non-crystalline In–Ga–Zn oxide with [In]:[Ga]:[Zn] = 3:1:2, O atom (bonded to 3 In and 1 Zn; 2.89 Å from the defect) at an O vacancy with one H 4.4 Å away (charge -1; as H on metal; the missing O was bonded to 3 In; the metals nearest to the vacant site are In at 1.5 Å, In at 2.2 Å, Ga at 2.5 Å, In at 2.7 Å and In at 3.5 Å) by r²SCAN (remark: not checked against measurements; a learned potential made the glass; it may ionize in a larger cell; metals trap two of the electrons, and in HSE06 such forms are almost never as stable as charge +1; includes a lasting rearrangement of the glass; without the cell's charged background, about 0.2 eV higher per unit of positive charge; with the core hole its sign may differ) -> O 1s BE shift (initial state only) vs. mean O BE of the defect-free film 0.05 eV, initial-state O 1s core-level binding energy shift relative to the same atom in the defect-free structure 0.14 eV